First-principles data

Task: estimate the r2SCAN+rVV10 result for Ga substituting for In in Y6FeIn2 in P-62m (1 in 6).
Answer: DOS near EF (about ±0.4 eV) 0.809 states/eV per atom, spin polarisation near the Fermi level 26.45 %, M_tot per cell 3.87 Bohr magnetons and maximum atom-resolved spin moment 2.653 Bohr magnetons

Q: What does r2SCAN+SOC give for SrAu₂Ga₂ in P4/nmm, no. 129?
A: The DOS near EF (about ±0.4 eV) is 0.418 states/eV per atom.

Q: What does revTPSS give for a neutral Al vacancy (next to 8 Al, 1 Nb and 3 Ti) in TiNbAl6 in C2/m (24-atom cell)?
A: The DOS near EF (about ±0.4 eV) is 0.484 states/eV per atom.

Task: estimate the HSE03 result for the point defect Pb_Ga (site 1 of 2) in MgScGa₆ in P4/mmm, no. 123 (1 in 24).
Answer: DOS near EF (about ±0.4 eV) 0.364 states/eV per atom

Task: estimate the WC result for the neutral point defect Cr_Ru in Cr₂Ru in Fd3̄m, no. 227 (24-atom cell).
Answer: DOS near EF (about ±0.4 eV) 0.939 states/eV per atom

Q: What does r²SCAN give for Nb6Mo5Co in Immm?
A: The DOS near EF (about ±0.4 eV) is 0.630 states/eV per atom.

Q: What does AM05 give for the point defect Bi_Se in MgAgSe₂O₆ in C2/m, no. 12 (1 in 6) (remark: doubtful: the average over energy may be far from the value at the Fermi level itself, and can even change the other way)?
A: The DOS near EF (about ±0.4 eV) is 0.291 states/eV per atom.

Task: estimate the MS-B86bl result for the neutral point defect v_Pd in Y₂Pd₂Ga₃ in C2/m, no. 12 (28-atom cell).
Answer: DOS near EF (about ±0.4 eV) 0.580 states/eV per atom

Q: What does PBEsol give for Ta₂W₂Mo in R3̄m, no. 166?
A: The DOS near EF (about ±0.4 eV) is 0.537 states/eV per atom.

Q: What does OFR2 give for the point defect Pb_Ir in Mo₃Ir in Pm3̄n, no. 223 (12.5% Pb)?
A: The DOS near EF (about ±0.4 eV) is 1.036 states/eV per atom.

Q: What does rMS-RPBEl give for the point defect As_Si in V₂WSi₂ in P4/mbm, no. 127 (1 in 12)?
A: The DOS near EF (about ±0.4 eV) is 0.734 states/eV per atom.

Q: What does v2-sregTM give for ZrTiZn₄ in F4̄3m, no. 216?
A: The DOS near EF (about ±0.4 eV) is 0.621 states/eV per atom, the spin polarisation near the Fermi level is -16.05 % and the maximum atom-resolved spin moment is 1.035 Bohr magnetons.